## LaAg3P2S8 [No. 15], Ag-site Sr, site 8f at 0.15 0.11 0.77
r2SCAN with HSE06 band edges results
unpaired-spin count for q = +1: 0.00
unpaired-spin count for q = 0: 1

## AgCd2InS4 [I-42m], Cd vacancy
r2SCAN+rVV10 with HSE06 band edges results
remark: further charges may be stable
unpaired-spin count for q = +2: 0.00
unpaired-spin count for q = -1: 1
unpaired-spin count for q = -2: 0.00

## tetragonal dimagnesium titanate, antisite Mg on the Ti sublattice
r2SCAN with HSE06 band edges results
remark: further charges may be stable
unpaired-spin count for q = 0: 0.00
unpaired-spin count for q = -1: 1
unpaired-spin count for q = -2: 0.00

## SrLaMgTaO6 [No. 7], O-site N, site 2a at 0.5 0.03 0.71
r2SCAN with HSE06 band edges results
remark: further charges may be stable
unpaired-spin count for q = +3: 0.00
unpaired-spin count for q = +2: 1
unpaired-spin count for q = 0: 1
unpaired-spin count for q = -1: 0.00

## SrLaAgSe2S [Cmcm], Mg on La's site
r2SCAN+rVV10 with HSE06 band edges results
remark: further charges may be stable
unpaired-spin count for q = 0: 1
unpaired-spin count for q = -1: 0.00

## Ti2Rh2SbAs [No. 6], As-site O, site 1a at 0.25 0 0.24
r2SCAN with HSE06 band edges results
remark: further charges may be stable
unpaired-spin count for q = 0: 1
unpaired-spin count for q = -1: 0.00
unpaired-spin count for q = -2: 1
unpaired-spin count for q = -3: 0.00

## ordered AlSb0.5As0.5 [No. 115], Al-site Mn
r2SCAN+rVV10 with HSE06 band edges results
unpaired-spin count for q = 0: 4
unpaired-spin count for q = -1: 5

## Mg2HgCdS4 [No. 121], S-site N
r2SCAN with HSE06 band edges results
remark: further charges may be stable
unpaired-spin count for q = +3: 0.00
unpaired-spin count for q = +2: 1
unpaired-spin count for q = +1: 0.00
unpaired-spin count for q = -1: 0.00